- Cu3 Pu2 Rh1 (R-3m): r2SCAN magnetic moment 0.00 μB per atom
- Mn2Zn6Ga (Fmmm): r2SCAN shear modulus 46.3 GPa, Young's modulus 118 GPa, Poisson ratio 0.28, density 7.48 g/cm³, hydrostatic bulk modulus 89.6 GPa, universal anisotropy index 0.38
- Cr1 Pt2 (I4/mmm): r2SCAN elastic constant (C11) 408 GPa, elastic constant (C12) 102 GPa, elastic constant (C13) 160 GPa, elastic constant (C33) 340 GPa, elastic constant (C44) 118 GPa, elastic constant (C66) 78.0 GPa
- In4 Mg2 Sr3 (C2/m): r2SCAN volume 31.1 Å³ per atom
- Ag2 S2 Se2 Si1 Sr1 (C2): r2SCAN+SOC valence spin splitting 0.00 meV, conduction spin splitting 0.00 meV, conduction spin splitting coefficient α 0.09 eV Å
- C13H13NOSe (P-1): r2SCAN+rVV10 hole mass (along a) 2.6 m_e, hole mass (at 22° from [011]) 31 m_e
- Cl6 Cs1 Np1 Rb1 (P-31c): r2SCAN+U band centre from the valence band top (filled shells, Np 5f) -0.77 eV, electrons per atom (filled shells, Cl 3p) 5.5, band centre from the valence band top (filled shells, Cl 3p) -1.48 eV
- TiVMoZn (P4mm): r2SCAN quadrupole coupling size (V) 0.208 MHz, highest NQR line (V) 0.045 MHz, field gradient Vzz (Mo) 5.59 ×10²¹ V/m², field gradient's asymmetry (Mo) 0.00, quadrupole coupling size (Mo) 2.97 MHz, highest NQR line (Mo) 0.892 MHz
- LiAlCr4S8 (F-43m): r2SCAN mean Bader basin volume (Li) 3.5 Å³, mean Bader basin volume (Al) 5.6 Å³, mean Bader basin volume (Cr) 9.7 Å³, mean Bader basin volume (S) 25.4 Å³
- Ge1 Mg6 Pb2 (Immm): r2SCAN electron mass (along a) 0.19 m_e, electron mass (along b) 0.38 m_e, electron mass (along c) 0.42 m_e
- Au3 Mn2 Pd1 (Cmmm): r2SCAN elastic constant (C44) 60.1 GPa, elastic constant (C55) 74.1 GPa, elastic constant (C66) 28.3 GPa
- Bi2 La1 O4 Se1 (P4/mmm): r2SCAN resistivity times mean free path along worst axis 179 ×10⁻¹⁶ Ω m², spin polarisation of current -100 %